Computed values

## Ni(cyclo[CCHCHCHCH])Cp adsorbed on Al-terminated Ni2Al3(10-11)
RPBE//rev-vdW-DF2 results
remark: the same calculation in rev-vdW-DF2 missed its lab check
formation energy (against Ni(s), CH4(g) and H2(g)): 11.67 eV

## a single Mg adatom at a B step (with a triangular microfacet) of Au(111)
transition-state theory on PBEsol with r2SCAN+rVV10's prefactor results
remark: the same calculation in r2SCAN+rVV10 missed its lab check on barriers
rate per path of descending the step by a hop (25 °C): 1.3e+07 s⁻¹
rate per path of descending the step by a hop (100 °C): 1.6e+08 s⁻¹
rate per path of descending the step by a hop (250 °C): 2.8e+09 s⁻¹
rate per path of descending the step by a hop (400 °C): 1.4e+10 s⁻¹

## hexagonal molybdenum monocarbide (space group P-6m2, no. 187), Ir impurity, Δμi ≤ 0 and vacancy E_f ≥ 0 as the only bounds on the rich limits, no limits from other compounds
RPBE on r2SCAN geometries results
remark: the same calculation in r2SCAN missed its lab check
equilibrium activation energy of diffusion by Mo vacancies, from its most stable site (Mo-rich): 8.47 eV
equilibrium activation energy of diffusion by Mo vacancies, from its most stable site (C-rich): 8.10 eV

## amorphous multicomponent oxide with In, Ga and Zn cations in a mole ratio of 1:2:1, O atom (neighbours Ga at 1.83 Å (which has 5 O), Ga at 1.89 Å (5 O), Zn at 1.98 Å (4 O); 2.36 Å from the defect) at an O vacancy with one H 2.3 Å away (charge -1; as H on metal; the missing O was bonded to 1 In, 2 Ga and 1 Zn; the metals nearest to the vacant site are Ga at 1.6 Å, In at 1.7 Å, Ga at 2.5 Å, Zn at 2.6 Å and In at 3.7 Å)
LAK ΔSCF on r2SCAN geometries results
remark: not checked against measurements; a learned potential made the glass; metals trap two of the electrons, and in HSE06 such forms are almost never as stable as charge +1; without the cell's charged background, about 0.2 eV higher per unit of positive charge
core-level O 1s binding-energy shift (relative to its element's mean in the defect-free film): -0.44 eV

## gaseous WClBr2, name: dibromochlorotungsten
binary-encounter-Bethe (BEB) theory on G0W0 levels//ωB97X-D3(BJ) results
remark: not checked against measurements
total electron-impact ionization cross section at 70 eV: 17.3 Å²
total electron-impact ionization cross section at 100 eV: 16.3 Å²
total electron-impact ionization cross section at 200 eV: 12.4 Å²
total electron-impact ionization cross section at 500 eV: 7.02 Å²
total electron-impact ionization cross section at 1000 eV: 4.19 Å²

## cyclo[CH2CH2CH2CH2CH2CH2CHCH] surface species on iridium (100)
rev-vdW-DF2 results
zero-point energy change on adsorption: -0.02 eV
net Bader charge on the adsorbate: -0.02 e
work function change on adsorption (one adsorbate per 1.19 nm²): -0.91 eV
highest harmonic wavenumber of the adsorbate: 2973 cm-1

## elementary step Al(CH3CH(CH2)CH3)2* + ZrBr4* → Al(CH3CH(CH2)CH3)2Br* + ZrBr3* over the Al-terminated D023 ZrAl3(110) slab
optB88-vdW//rev-vdW-DF2 results
remark: the same calculation in rev-vdW-DF2 missed its lab check; further bonds break past the saddle
activation barrier from the separately adsorbed reactants: 0.74 eV

## atomic N adsorbed on bare Ge(111), with adatoms and rest atoms (2×2), coverage 0.60 per nm²
RPBE-D3//r2SCAN+rVV10 results
remark: the same calculation in r2SCAN+rVV10 missed its lab check; a bond of the surface opens
adsorption energy (negative if bound): -3.84 eV
adsorption energy (against half a free N2 molecule): 1.22 eV